crystal; case; theory; remark; result
bare Ru(0001) surface; "surface Ru atom (bonded to 9 Ru, and to 2 C and Mo of the adsorbate; 0.2 Å above the adsorbate-free surface's top heavy atom; one of 2 alike) beside intact adsorbed Mo(C6H6)2, surface concentration Γ = 0.99 nm⁻²"; RPBE ΔSCF on r²SCAN+rVV10 geometries; "its lab check passed, but had no case like this; partly dissociated, with a bond stretched by over 18%; at best metastable, as a reacted form is lower"; "core-level Ru 3d5/2 binding energy (from the Fermi level, calibrated to one measured line) 279.87 eV; core-level Ru 3d5/2 binding-energy shift (relative to the substrate's own line) -0.13 eV"
bare RuAl(110); "Ru atom (in C8H10O2Ru; bonded to 6 C, and to 2 Al of the surface) of reacted tricarbonyl(2,3-dimethylbutadiene)ruthenium (split into C8H10O2Ru (on Al and Ru) and CO (on Ru)), coverage 1.00 per nm²"; PBEsol ΔSCF on r²SCAN+rVV10 geometries; "its lab check passed, but had no case like this; its calibration, in a metal, may not carry over; other products may be lower; less sure for a transition metal in a compound"; core-level Ru 3d5/2 binding energy (from the Fermi level, calibrated to one measured line) 279.72 eV